First-principles data

At the DFT-PBE level, CaCdZnS3 (space group P3m1) (remark: without LO-TO splitting) shows an ω_max(Γ) of 328 1/cm. According to PBE+D3(BJ), WMoO2S2 (space group P-6m2) (remark: without LO-TO splitting) has an ω_max(Γ) of 665 1/cm.